- L21 TiPd2Sn(110) slab, d_slab = 9.0 Å: PBEsol surface energy 1.43 J/m2
- CdHg2Zn2S5(11-20) slab [R3m], d_slab = 8.0 Å: PET-OMat-S (machine-learned potential) surface energy 0.20 J/m2
- Sc2Zr3Zn2(11-20) slab [R3m], d_slab = 7.2 Å: SevenNet-l3i5 (machine-learned potential) surface energy 0.86 J/m2
- BaCa2Zn2Ga2(11-20) slab [R-3m], d_slab = 4.5 Å: r²SCAN surface energy 0.67 J/m2
- Ba2SnBi2 [Cmc21], (100) surface, 4.7 Å film: PET-MAD-S 1.6 (machine-learned potential) surface energy 0.53 J/m2
- Y5SiSe4(100) slab [I4/m], d_slab = 18.1 Å: r2SCAN+SOC (remark: doubtful: it includes the strain energy of another functional's geometry) surface energy 0.99 J/m2
- TaSn2(010) slab [Fddd], d_slab = 4.9 Å: PBEsol surface energy 1.29 J/m2
- V5S4(101) slab [I4/m], d_slab = 11.8 Å: r2SCAN+D3(BJ)-ATM surface energy 1.91 J/m2
- Pd5Cu4(101) slab [I4/mmm], d_slab = 10.1 Å: r2SCAN+SOC (remark: doubtful: it includes the strain energy of another functional's geometry) surface energy 1.76 J/m2
- HfZr2Cu(110) slab [P4/mmm], d_slab = 4.4 Å: r2SCAN+D3(BJ)-ATM+SOC (remark: doubtful: it includes the strain energy of another functional's geometry) surface energy 1.82 J/m2
- RbSrCl2Br(101) slab [P4/mbm], d_slab = 7.0 Å: PET-MAD-S 1.6 (machine-learned potential) (remark: doubtful: the cells may differ in a second way, such as a distortion that only some of them made, so their differences needn't come from the stated change) surface energy 0.23 J/m2
- Y5PtSe4 [I4/mmm], (100) surface, 6.0 Å film: PBEsol surface energy 1.12 J/m2